[B3LYP-D4/C-PCM with no outer waters] [Co(C₆H₅N₃)₂(H₂O)₄]2+ in water, octahedral, quartet, ligand bound by 2 ring N, protonated at ring N ×2; ligand, in any protonation state: benzotriazole: shortest bond length from Co to the ligand's ring N = 2.101 Å, longest bond length from Co to the ligand's ring N = 2.110 Å, r_min(Co–O_water) = 2.129 angstrom, longest Co–O(H2O) bond = 2.158 angstrom